Calculated properties

At the SevenNet-l3i5 (machine-learned potential) level, the Ca-Sc-Bi compound CaScBi$_2$ [R-3m, #166] shows an E$_{form}$ of -0.70 eV atom⁻¹.
According to r²SCAN, the (101) face of Sr-Sc-In compound SrSc$_2$In$_3$ [P4/mmm, #123] (thickness t = 3.5 Å) has an average nearest-neighbor distance of 2.995 Å, a z$_{max}$ − z$_{min}$ of the slab's atomic positions of 2.003 Å and a shortest interatomic distance of 2.915 Å.
At the r²SCAN level, the (010) surface of ScBi2S4Cl [C2/m] (5.9 Å film) shows an electron affinity of 4.64 eV.
According to OFR2, the neutral point defect In$_\text{Rh}$ in Y-Rh-In compound Y$_3$Rh$_3$In$_2$ [P6$_3$/mcm, #193] (32-atom supercell) has an electronic density of states near the Fermi level (within about 0.4 eV) of 0.645 states/eV per atom.
According to HSE06, the (010) surface of Mg2MnGaN4 [Pmn21] (11.4 Å film) has a γ$_{surf}$ of 1.31 J/m2.
According to GGA-PBEsol, a neutral Sn vacancy in Cu2HgSnSe3Te [Cm] (32-atom cell) has an electronic density of states near the Fermi level (within about 0.4 eV) of 0.467 states/eV per atom.
At the GAM level, the point defect Zr$_\text{Ta}$ in Ta-Fe-Zn compound TaFe$_4$Zn [F-43m, #216] (1 of 4 replaced) shows an electronic density of states near the Fermi level (within about 0.4 eV) of 0.889 states/eV per atom, a spin polarization ratio near the Fermi energy of -41.81 %, a cell spin magnetic moment of 33.83 μB and a highest spin magnetic moment among all atomic sites of 2.430 μB.
At the BLYP level, a neutral Ge interstitial in SnGe11 [Pmm2] (24-atom cell) shows an electronic density of states near the Fermi level (within about 0.4 eV) of 0.266 states/eV per atom.
At the GGA-PBEsol level, Cs$_2$HfCl$_5$I [I4mm, #107] shows an E$_{form}$ of -1.98 eV atom⁻¹.
According to r2SCAN+rVV10, a (001) film of GaBr2 (about 10 Å thick, with I for the outermost Br) has an electron affinity of 3.59 eV.
At the rigid-ion Morse (force field) level, Ba$_3$SrSn$_2$O$_8$ (barium strontium tin oxide) [Cm, #8] (remark: doubtful) shows a G$_{Hill}$ of 49.84 GPa, an E$_{VRH}$ of 128.5 GPa, a maximum zone-centre vibrational frequency of the computational cell of 818.0 cm-1, an excess enthalpy over a mechanical mixture of Cmce Sr$_2$SnO$_4$ and Cmce Ba$_2$SnO$_4$ of 5.793 meV atom⁻¹, a polycrystalline Poisson's ratio ν (Hill average) of 0.289 and a longitudinal acoustic velocity (polycrystalline average) of 5.129 km/s.
According to r2SCAN+SOC, Al substituting for Ga (8-fold site) in MgNi4Ga3 [R-3m] (1 in 12) (remark: doubtful: it includes the strain energy of another functional's geometry) has a substitution energy of -0.56 eV.
At the LDA level, Mo$_3$CoNi$_2$Si$_3$ (molybdenum cobalt nickel silicide) [Imm2, #44] shows an electronic density of states near the Fermi level (within about 0.2 eV) of 0.862 states/eV per atom.
At the GGA-PBEsol level, the neutral point defect Ni$_\text{Si}$ in Hf$_2$NiSi$_2$ (hafnium nickel silicide) [P4/mbm, #127] (relative to the pure elements, supercell of 30 atoms) shows an energy of formation of 0.83 eV.
According to r2SCANh, Ag$_2$InGaSeTe$_3$ [P1, #1] has a calculated E$_g$ of 1.11 eV.
At the HSE06 level, the (100) face of Sr-Pd-Au compound SrPd$_2$Au$_4$ [I4/mmm, #139] (thickness t = 10.4 Å) shows an electronic density of states near the Fermi level (within about 0.2 eV) of 0.228 states/eV per atom.
According to GGA-PBEsol, the neutral point defect Va$_\text{Cu}$ in PdCuGaO$_4$ (palladium copper gallium oxide) [Imma, #74] (28-atom supercell) has a cell spin magnetic moment of 1 μB and a highest spin magnetic moment among all atomic sites of 0.287 μB.
At the PET-OMat-S (machine-learned potential) level, La2YNi [P4mm] shows an E$_{form}$ of -0.14 eV atom⁻¹.
According to PET-MAD-S 1.6 (machine-learned potential), K2Po [Fm-3m] has a softest optical mode frequency at q = 0 (negative if unstable) of 93.01 cm-1.
According to rev-vdW-DF2, the neutral point defect Va$_\text{Se}$ in a sheet of Ta$_2$MoS$_5$Se (36-atom supercell) (remark: doubtful) has a WF of 5.72 eV.
At the HSE06 level, ordered GaP$_{0.125}$As$_{0.875}$ [Cmm2, #35] shows a calculated widest DOS gap near the Fermi level E$_F$ of 1.532 eV and a calculated gap between the highest occupied and lowest unoccupied levels of 1.532 eV.
According to r²SCAN, the (100) face of Ni-Ag-Cu compound NiAgCu$_5$ [I4mm, #107] (thickness t = 3.9 Å) has a net magnetization of 0.11 μB per atom.
According to GGA-PBEsol, the Pd-Ni-Cu compound PdNiCu$_2$ [R-3m, #166] has a shear sound speed (polycrystalline) of 2.738 km/s and a θ$_D$ from the mean sound velocity of 398.7 K.
At the GGA-PBEsol level, the neutral point defect As$_\text{Al}$ (next to 1 As and 3 Sb) in In$_2$Al$_2$AsSb$_3$ [Pm, #6] (32-atom supercell) shows a calculated gap between the highest occupied and lowest unoccupied levels of 0.000 eV.
According to r²SCAN, LaInAl [Pnma] has an electronic density of states near the Fermi level (within about 0.4 eV) of 0.639 states/eV per atom.
According to r²SCAN, the point defect Co$_\text{Ni}$ in L10 NiCu (1 of 16 replaced) has an electronic density of states near the Fermi level (within about 0.4 eV) of 1.096 states/eV per atom, a spin polarization ratio near the Fermi energy of -48.73 % and a highest spin magnetic moment among all atomic sites of 2.101 μB.
According to GGA-PBEsol, the neutral point defect Ba$_\text{Sr}$ in BaSr$_2$CrF$_8$ (barium strontium chromium fluoride) [P-1, #2] (relative to the pure elements, supercell of 36 atoms) has an energy of formation of 0.17 eV.
At the LDA level, a (110)-oriented film of Au-Al compound Au$_2$Al (t ≈ 8 Å, outermost Al atoms replaced with Mg) (remark: doubtful) shows a WF of 4.45 eV.
According to GGA-PBEsol, Sc$_6$ON$_4$ [C2/m, #12] has a volume of 12.2 Å^3/atom.
According to GGA-PBEsol, the (001) face of SrCuO$_4$ (strontium copper oxide) [P-1, #2] (thickness t = 12.2 Å) has a γ$_{surf}$ of 0.60 J/m2.
At the r2SCAN+rVV10 level, the (010) face of VW$_2$Si$_6$ (vanadium tungsten silicide) [Immm, #71] (thickness t = 15.6 Å) shows a WF of 4.55 eV.
At the r2SCAN+D3(BJ) level, a neutral Ti vacancy in a sheet of GeTiTe3 (30-atom cell, from the pure elements) (remark: doubtful: it includes the strain energy of another functional's geometry) shows an energy of formation of 2.32 eV.